Calculated properties

We ran rev-vdW-DF2 on a (011)-oriented NaTl3OBr2 surface in Imm2, No. 44 (remark: perhaps lowered by a distortion) and found that its surface energy σ is 0.11 J/m².
When the (10-12) surface of 2H-PbI2 in P-3m1 is calculated with r2SCAN+rVV10, the surface energy σ is 0.23 J/m².
When Hf3GeN in Cmcm, No. 63 is calculated with DFT-r2SCAN, the average volume per atom is 16.1 Å^3/atom.
We ran PBEsol on Si: the Si(001) surface with 1 C, 1 O and 1 H added, structure 1b3edc and found that its net change in energy since the start is -0.31 eV.